compound, case, method, remark, VBM depth below the mean vacuum level of the two faces [eV], electron affinity averaged over both surfaces [eV], calculated band gap (counting any surface states) [eV]
"substrate-free Hf0.5Zr0.5O2 film with a thickness of 2 cation layers, cut parallel to the (010) plane of the polar Pca21 crystal", "polar along c, Hf and Zr alternating plane by plane, in-plane lattice vectors relaxed, areas kept as cut, clean", one-shot HSE06 on r2SCAN+rVV10 orbitals and geometries, "not checked against measurements; the film left that phase as it relaxed, and what it became depends on the search; the k-mesh can miss a band edge", 9.43, 2.85, 6.6